DFT results

- gaseous Mo(vtms)(CO)4, name: tetracarbonyl(vinyltrimethylsilane)molybdenum: ωB97M-V//ωB97X-D3(BJ) (remark: a structure keeps a stray imaginary mode) Mo 4d character of the orbital vacated on vertical ionization 66 %, O 2p character of the orbital vacated on vertical ionization 17 %, C 2p character of the orbital vacated on vertical ionization 14 %, r_rms (ionized orbital, vertical ionization) 1.8 Å